{"compound": "SiO₂", "space_group": "P3₁21", "system": "alpha-quartz form, [0001] tensile test, cell otherwise relaxed", "method": "DFT-r2SCAN", "transverse strain along [21̄1̄0] at 42.5% tensile strain [%]": -10.6, "transverse strain along [21̄1̄0] at 45% tensile strain [%]": -11.0}
{"compound": "SiMe2Cl2 adsorbed on bare Si(100), with buckled dimers (p(2×2))", "system": "associative (non-dissociative) adsorption at 0.85 nm⁻²", "method": "HSE06-D3//r2SCAN+rVV10", "remark": "the same calculation in r2SCAN+rVV10 missed its lab check; at best metastable, as a reacted form is lower in r2SCAN+rVV10", "E_ads (negative for stable adsorption) [eV]": -0.76}
{"compound": "pristine TiN(100)", "system": "reaction Hf(NMe2)4 → C8H23HfN4* + H* (by C-H scission, with the H going to the surface's N; Hf(NMe2)4 = tetrakis(dimethylamido)hafnium), A = 1.16 nm² per cell", "method": "RPBE//r2SCAN+rVV10", "remark": "not checked against measurements", "reaction energy before product desorption, relative to the separated reactants [eV]": 2.00}
{"compound": "amorphous In-Ga-Zn oxide (In:Ga:Zn = 10:1:1)", "system": "O atom (neighbours Ga at 1.92 Å (which has 5 O), In at 2.12 Å (5 O), In at 2.22 Å (5 O), In at 2.43 Å (6 O)), defect-free, quenched sample 2", "method": "DFT-r2SCAN", "remark": "not checked against measurements; a learned potential made the glass", "initial-state O 1s binding energy relative to the average for oxygen in the defect-free film [eV]": 0.16}
{"compound": "decomposition of adsorbed AlH(N(CH₃)₂) into adsorbed Al(N(CH₃)₂) and an adsorbed H atom on Mo(110)", "method": "RPBE//rev-vdW-DF2", "remark": "a bond is so stretched that an adsorbate may be little more than its pieces", "activation barrier relative to the adsorbed reactant [eV]": 0.00}
{"compound": "amorphous HfO₂ slab terminated by 6.7 F per nm²", "system": "reaction aniline → NHPh* + H* (by N-H scission), A = 1.19 nm² per cell", "method": "HSE06-D3(BJ)//r2SCAN+rVV10", "remark": "r2SCAN+rVV10 missed its lab check on barriers; includes a rearrangement of the surface; one patch of a glass that a learned potential made; the slab has a lower form", "ETS − EIS, with the adsorbed state as initial state (IS) [eV]": 1.31}
{"compound": "Si4O5N2 on Si(001)", "system": "Si atom (bonded to 2 O at 1.63 to 1.64 Å and 2 N at 1.71 to 1.75 Å; 3.9 Å from the defect's centre; 1.9 Å into the amorphous Si4O5N2 from the interface) at interstitial H (charge -1; 1.9 Å into the Si from the interface) in a stack", "method": "HSE06 ΔSCF", "remark": "atoms' shifts narrowly missed their lab check; one small model of the interface; the frozen core made Si's shifts 12% too large in test molecules; includes this model's interface dipole", "silicon 2p core-electron binding energy relative to its average inside the Si with the defect absent [eV]": 2.56}
{"compound": "reaction Ti(N(CH3)2)3(Cp)* → Ti(cyclo[CCHCHCHCH])(N(CH3)2)3* + H* on Si-terminated C49-TiSi2(021) (axes a < c < b)", "method": "optB88-vdW//rev-vdW-DF2", "remark": "the same calculation in rev-vdW-DF2 missed its lab check", "activation barrier relative to the adsorbed reactant [eV]": 0.95, "saddle-point energy with respect to the gaseous reactant [eV]": -0.40}